DFT results

gas-phase DI process e⁻ + HNO3 → 2e⁻ + NO2⁺ + OH, parent molecule: nitric acid
functional: PBE0-D3(BJ)//ωB97X-D3(BJ)
0 K thermochemical threshold energy: 11.76 eV

reaction HI* → H* + I* on Ni/Si-terminated NiSi(010) (axes b < a < c)
functional: optB88-vdW//rev-vdW-DF2
remark: the same calculation in rev-vdW-DF2 missed its lab check; no saddle was found on the path
forward barrier on the proposed reaction coordinate, measured from the adsorbed reactant: 0.04 eV
peak energy of the proposed reaction pathway with respect to the gaseous reactant: -0.40 eV

gaseous Si(SiH3)F, name: fluoro(silyl)silicon
functional: ωB97M-V//ωB97X-D3(BJ)
remark: not checked against measurements
vertical electron affinity: 1.02 eV
AEA: 1.21 eV
vertical electron detachment energy of the anion: 1.35 eV

amorphous 1:1:2 indium-gallium-zinc oxide, In atom (bonded to 5 O; 3.78 Å from the defect) at an O vacancy (charge +2; the missing O was bonded to 1 In, 1 Ga and 2 Zn; nearest metals Zn at 2.4 Å, In at 2.5 Å, Zn at 2.7 Å, Zn at 2.9 Å and Ga at 3.0 Å)
functional: r2SCAN
remark: not checked against measurements; a learned potential made the glass; includes a lasting rearrangement of the glass; without the cell's charged background, about 0.2 eV higher per unit of positive charge; with the core hole its sign may differ
ΔEB(In 1s, initial state) with respect to the pristine-film In average: 0.57 eV
In 1s BE shift (initial state only, same atom, defective minus pristine): 0.41 eV